| crystal | symmetry | case | functional | result |
|---|---|---|---|---|
| carbon diselenide | No. 64 | - | HSE06 | calculated band gap 2.6 eV |
| AuLaBa2 | No. 59 | - | r2SCAN | average DOS within approximately ±0.2 eV of the Fermi level 1.363 states/eV per atom |
| Cd5HgS3Te3 | Cm | -1.6% biaxial strain in the (001) plane | r2SCAN | hole conductivity effective mass (directional harmonic mean) 0.237 m₀; energy relative to the unstrained structure 3.329 meV per atom; average in-plane normal stress (+ tensile, − compressive) -1.024 GPa |
| CuNb2Sb3 | P-4m2 | - | r2SCAN | average DOS within approximately ±0.2 eV of the Fermi level 0.543 states/eV per atom; G_Hill 80.07 GPa; isotropic Young's modulus in the Voigt–Reuss–Hill (VRH) scheme 198.8 GPa; c11 201.8 GPa; c12 96.75 GPa; c13 80.02 GPa |
| TaBaP2 | No. 166 | - | r2SCAN | average DOS within approximately ±0.2 eV of the Fermi level 0.551 states/eV per atom; average Fermi velocity 4.313 10⁵ m/s |
| Al2NbZr3C2 | No. 156 | - | PBEsol | average DOS within approximately ±0.2 eV of the Fermi level 0.378 states/eV per atom; G_Hill 99.62 GPa; isotropic Young's modulus in the Voigt–Reuss–Hill (VRH) scheme 242.7 GPa; c11 276.5 GPa; c12 70.80 GPa; c13 88.98 GPa |
| iron(III) selenide | No. 148 | on the lattice of Fe2S3 | HSE06 | average DOS within approximately ±0.2 eV of the Fermi level 0.348 states/eV per atom |
| Al7GaP2As6 | No. 6 | +1% biaxial strain in the (100) plane | PBEsol | cell volume per atom 23 Å^3/atom |